According to LAK on r2SCAN geometries, a Ga atom (bonded to 5 O at 1.90 to 1.96 Å) (the lower in coupling of 2 such) in amorphous gallium zinc oxide with an atomic Ga:Zn ratio of 5:1 (quenched sample no. 4, free of defects) (remark: such values missed their lab check; a learned potential made the glass) has a ⁷¹Ga quadrupole coupling C_Q (eQV_zz/h) of 5.2 MHz.
At the LAK on r2SCAN geometries level, a Ga atom (bonded to 4 O at 1.84 to 1.91 Å) (the higher in coupling of 2 such) in amorphous In-Ga oxide (In:Ga = 1:5) (defect-free, quenched sample 8) (remark: such values missed their lab check; a learned potential made the glass) shows a ⁷¹Ga quadrupole coupling C_Q (eQV_zz/h) of 17.4 MHz.
According to LAK on r2SCAN geometries, a Ga atom (bonded to 5 O; to 4 O without the defect; 3.50 Å from the defect) at an O vacancy (charge 0; the missing O was bonded to 1 In, 1 Ga and 1 Zn; nearest metals Ga at 1.6 Å, In at 1.6 Å, Zn at 2.0 Å, In at 3.3 Å and Zn at 3.4 Å) in non-crystalline In–Ga–Zn oxide with [In]:[Ga]:[Zn] = 2:1:2 (remark: such values missed their lab check; a learned potential made the glass) has a ⁷¹Ga quadrupole coupling C_Q (eQV_zz/h) of -10.2 MHz.
At the LAK on r2SCAN geometries level, a Ga atom (bonded to 5 O; to 4 O without the defect; 3.80 Å from the defect) at interstitial H (charge -1; as H on metal; nearest metals Zn at 1.8 Å, In at 1.9 Å, Ga at 2.9 Å, Zn at 2.9 Å and In at 3.1 Å) in non-crystalline In–Ga–Zn oxide with [In]:[Ga]:[Zn] = 1:4:1 (remark: such values missed their lab check; a learned potential made the glass; usually not the lowest form at this charge) shows a ⁷¹Ga quadrupole coupling C_Q (eQV_zz/h) of 21.8 MHz.
At the LAK on r2SCAN geometries level, a Ga atom (bonded to 4 O; to 5 O without the defect; 3.33 Å from the defect) at interstitial H (charge -1; as a hydroxyl; nearest metals Zn at 2.5 Å, Zn at 2.6 Å, Zn at 2.7 Å, Zn at 2.8 Å and Zn at 2.9 Å) in amorphous gallium zinc oxide with an atomic Ga:Zn ratio of 1:5 (remark: such values missed their lab check; a learned potential made the glass; metals trap two of the electrons, and in HSE06 such forms are almost never as stable as charge +1; includes a lasting rearrangement of the glass) shows a ⁷¹Ga quadrupole coupling C_Q (eQV_zz/h) of 19.6 MHz.
According to LAK on r2SCAN geometries, a Ga atom (bonded to 5 O at 1.82 to 2.10 Å) in non-crystalline In–Ga–Zn oxide with [In]:[Ga]:[Zn] = 2:3:1 (quenched sample no. 3, free of defects) (remark: such values missed their lab check; a learned potential made the glass) has a ⁷¹Ga quadrupole coupling C_Q (eQV_zz/h) of 17.3 MHz.
According to LAK on r2SCAN geometries, a Ga atom (bonded to 4 O; 3.00 Å from the defect) at interstitial H (charge -1; as H on metal; nearest metals Zn at 1.7 Å, Zn at 1.7 Å, Ga at 2.6 Å, Ga at 3.0 Å and Zn at 3.4 Å) in amorphous Ga-Zn oxide (Ga:Zn = 1:1) (remark: such values missed their lab check; a learned potential made the glass; the structure isn't a minimum in HSE06; usually not the lowest form at this charge) has a ⁷¹Ga quadrupole coupling C_Q (eQV_zz/h) of -23.9 MHz.
According to HSE06 on r2SCAN geometries, a Ga atom (bonded to 5 O; to 4 O without the defect; 2.28 Å from the defect) at an O vacancy (charge +2; the missing O was bonded to 1 In and 2 Ga; nearest metals Ga at 1.8 Å, Ga at 2.3 Å, In at 2.5 Å, In at 3.1 Å and In at 3.4 Å) in amorphous indium gallium oxide with an atomic In:Ga ratio of 1:1 (remark: such values missed their lab check; a learned potential made the glass) has a ⁷¹Ga quadrupole coupling C_Q (eQV_zz/h) of -20.1 MHz.
At the r2SCAN level, a Ga atom (bonded to 4 O; 3.92 Å from the defect) at interstitial H (charge -1; as H on metal; nearest metals In at 1.7 Å, In at 2.3 Å, Ga at 3.0 Å, In at 3.1 Å and Ga at 3.1 Å) in amorphous indium gallium oxide with an atomic In:Ga ratio of 1:2 (remark: such values missed their lab check; a learned potential made the glass; usually not the lowest form at this charge; the sign means little, as η is near 1) shows a ⁷¹Ga quadrupole coupling C_Q (eQV_zz/h) of 18.1 MHz and an asymmetry ηQ of the quadrupole coupling tensor of 0.97.
At the HSE06 on r2SCAN geometries level, a Ga atom (bonded to 4 O; 3.76 Å from the defect) at an O vacancy holding two H (charge +2; as one H on metal and a hydroxyl; the missing O was bonded to 3 Ga; nearest metals Ga at 1.7 Å, Ga at 2.1 Å, Ga at 2.9 Å, Ga at 3.3 Å and Ga at 3.4 Å) in glassy Ga2O3 (remark: such values missed their lab check; a learned potential made the glass) shows a ⁷¹Ga quadrupole coupling C_Q (eQV_zz/h) of -27.3 MHz.
At the HSE06 on r2SCAN geometries level, a Ga atom (bonded to 4 O; to 5 O without the defect; 2.44 Å from the defect) at an O vacancy with one H 4.3 Å away (charge +1; as H on metal; the missing O was bonded to 3 Ga and 1 Zn; the metals nearest to the vacant site are Ga at 2.1 Å, Zn at 2.2 Å, Ga at 2.4 Å, Ga at 2.5 Å and Ga at 3.1 Å) in amorphous InGaZnO4 of low density (5.53 g/cm³) (remark: such values missed their lab check; a learned potential made the glass; the structure isn't a minimum in HSE06) shows a ⁷¹Ga quadrupole coupling C_Q (eQV_zz/h) of -16.7 MHz.
At the HSE06 on r2SCAN geometries level, a Ga atom (with a share of the trapped electrons; neighbours O at 1.86, 1.88 and 1.96 Å; nearest metal Ga at 2.46 Å; 1.48 Å from the defect) at an O vacancy (charge 0; the missing O was bonded to 3 Ga; nearest metals Ga at 1.5 Å, Ga at 1.9 Å, Ga at 2.2 Å, Ga at 3.1 Å and Zn at 3.4 Å) in amorphous gallium zinc oxide with an atomic Ga:Zn ratio of 2:1 (remark: such values missed their lab check; a learned potential made the glass; includes a lasting rearrangement of the glass) shows a ⁷¹Ga quadrupole coupling C_Q (eQV_zz/h) of -32.4 MHz and an asymmetry ηQ of the quadrupole coupling tensor of 0.22.